First-principles data

[r²SCAN] P42/nmc tetragonal HfO2, Al on 6.25% of cation sites, compensating O vacancies on 1.56% of O sites, fully relaxed, single Hf30Al2O63 SQS (remark: not checked against measurements; the tetragonal cell is distorted, and is tetragonal only on average): mean optical permittivity = 4.60
[r²SCAN] tetragonal (P42/nmc) Hf0.5Zr0.5O2 with Y on 12.5% of the cation sites and compensating vacancies on 3.12% of the O sites, clamped to the polar phase's (111) plane at 0% biaxial strain, in its own lowest orientation, one quasi-random Hf14Zr14Y4O62 cell (remark: not checked against measurements; the tetragonal cell is distorted, and is tetragonal only on average): mean optical permittivity = 4.76
[r2SCAN+rVV10] polar orthorhombic (Pca21) Hf0.5Zr0.5O2 with Al on 3.12% of the cation sites, Sc on 3.12% of the cation sites and compensating vacancies on 1.56% of the O sites, stress-free, one quasi-random Hf15Zr15AlScO63 cell (remark: not checked against measurements): mean optical permittivity = 4.80
[GGA-PBEsol] P42/nmc tetragonal ZrO2, Y on 12.5% of cation sites, compensating O vacancies on 3.12% of O sites, polar-phase (111) in-plane lattice, ε∥ = -2%, this phase in its lowest-energy epitaxial orientation, single quasirandom Zr28Y4O62 supercell (remark: not checked against measurements; the tetragonal cell is distorted, and is tetragonal only on average): mean optical permittivity = 5.39
[DFT-LDA] (Sc, Mo) co-doped monoclinic ZrO2 (P21/c) with 6.25% Sc and 3.12% Mo on the cation sites, fully relaxed, single Zr29Sc2MoO64 SQS (remark: not checked against measurements): mean optical permittivity = 5.43
[GGA-PBEsol] Hf0.5Zr0.5O2:Al (Pca2₁, 6.25% cation-site substitution, 1.56% of O sites vacant for charge balance), fully relaxed, single Hf15Zr15Al2O63 SQS (remark: not checked against measurements): mean optical permittivity = 5.21
[GGA-PBEsol] ZrO2 with the monoclinic P21/c structure, Sb acceptors on 12.5% of the cation sublattice, O-site vacancies (3.12%) providing charge compensation, fully relaxed, single Zr28Sb4O62 SQS (remark: not checked against measurements): mean optical permittivity = 5.57
[r²SCAN] P21/c Hf0.5Zr0.5O2 with 6.25% of the cations replaced by Ti, fully relaxed, single Hf15Zr15Ti2O64 SQS (remark: not checked against measurements): mean optical permittivity = 4.81
[DFT-LDA] tetragonal (P42/nmc) HfO2 with La on 6.25% of the cation sites, Sc on 6.25% of the cation sites and compensating vacancies on 3.12% of the O sites, stress-free, one quasi-random Hf28La2Sc2O62 cell (remark: not checked against measurements; the tetragonal cell is distorted, and is tetragonal only on average): mean optical permittivity = 5.14
[HSE] Al,Ge-codoped m-Hf0.5Zr0.5O2 (P21/c), 12.5% Al and 6.25% Ge per cation site, compensating V_O on 3.12% of O sites, fully relaxed, single Hf13Zr13Al4Ge2O62 SQS (remark: not checked against measurements): mean optical permittivity = 4.16
[r²SCAN] ZrO2 in the tetragonal P42/nmc phase, 0% biaxial strain relative to the polar phase's (001) plane, lowest-energy orientation for this phase (remark: not checked against measurements): mean optical permittivity = 5.05
[HSE] P42/nmc-phase HfO2 with 6.25% Al and 3.12% Ti cation substitution, compensated by vacancies on 1.56% of the O sites, fully relaxed, single Hf29Al2TiO63 SQS (remark: not checked against measurements; the tetragonal cell is distorted, and is tetragonal only on average): mean optical permittivity = 4.35
[HSE] tetragonal (P42/nmc) Hf0.5Zr0.5O2 with Al on 3.12% of the cation sites, Y on 3.12% of the cation sites and compensating vacancies on 1.56% of the O sites, stress-free, one quasi-random Hf15Zr15AlYO63 cell (remark: not checked against measurements; the tetragonal cell is distorted, and is tetragonal only on average): mean optical permittivity = 4.49
[DFT-LDA] P42/nmc tetragonal HfO2, Sc on 12.5% of cation sites, compensating O vacancies on 3.12% of O sites, fully relaxed, single Hf28Sc4O62 SQS (remark: not checked against measurements; the tetragonal cell is distorted, and is tetragonal only on average): mean optical permittivity = 5.13
[GGA-PBEsol] Gd,Sc-codoped m-Hf0.5Zr0.5O2 (P21/c), 3.12% Gd and 3.12% Sc per cation site, compensating V_O on 1.56% of O sites, fully relaxed, single Hf15Zr15GdScO63 SQS (remark: not checked against measurements): mean optical permittivity = 5.07
[GGA-PBEsol] polar orthorhombic (Pca21) Hf0.5Zr0.5O2 with V on 12.5% of the cation sites and N on 6.25% of the anion sites, stress-free, one quasi-random Hf14Zr14V4O60N4 cell (remark: not checked against measurements): mean optical permittivity = 5.75